Calculated properties

When tetrakis(dimethylamido)hafnium adsorbed on a full inhibitor layer of 2,2,6,6-tetramethyl-3,5-heptanedione (enol) (bound by Hthd + OH* → C11H19O2* + H2O; 1.4 per nm²) on amorphous SiO2 with 4.1 OH/nm² (1.45 nm² surface unit cell) is calculated with transition-state theory on rev-vdW-DF2//r2SCAN+rVV10 (remark: not checked against measurements; one patch of a glass that a learned potential made; the reference layer relaxed to a lower form; the slab has a lower form; with estimated vibrations), the Ea(molecular desorption, 250 °C) in the Arrhenius rate law is 0.65 eV, the log10 of the molecular desorption rate constant in s⁻¹ at 150 °C is 11.3 and the log10 of the molecular desorption rate constant in s⁻¹ at 250 °C is 12.8.
When Sn-substituted Pca2₁ Hf0.5Zr0.5O2, 6.25% of cation sites (coherently strained (111) film, 0% biaxial, disorder represented by one Hf15Zr15Sn2O64 quasirandom cell, single ferroelectric domain, 1-axis long, 3-axis parallel to the fluorite-referenced polarization) is calculated with r2SCAN+rVV10, the clamped-ion piezoelectric stress constant e33 is 0.62 C m⁻², the internal-relaxation part of the piezoelectric stress coefficient e33 is -2.44 C m⁻² and the elastic stiffness coefficient C33, clamped-ion contribution is 438 GPa.
When [Zn(C2H7O7P2)(H2O)4]+ in aqueous media (octahedral, singlet, ligand bound by 2 phosphoryl O, protonated at alcohol O and phosphoryl O ×3; ligand, in any protonation state: 1-hydroxyethane-1,1-diphosphonate) is calculated with B3LYP-D4/C-PCM with no outer waters, the shortest bond length from Zn to the ligand's phosphoryl O is 2.070 Å, the longest bond length from Zn to the ligand's phosphoryl O is 2.139 Å, the length of the shortest Zn–OH₂ bond is 2.113 Å and the largest Zn–Ow bond distance is 2.223 Å.
We ran PBE0-D3(BJ) on gaseous Ag(hfac)(SMe2) (hfac: hexafluoroacetylacetonato) and found that its electric dipole moment is 6.98 D, its E_HOMO is -6.89 eV, its calculated ε_LUMO − ε_HOMO is 4.99 eV, its ZPE is 378.1 kJ/mol, its S⦵(298 K) is 615 J/(mol K) and its harmonic frequency of the strongest IR band is 1723 cm^-1.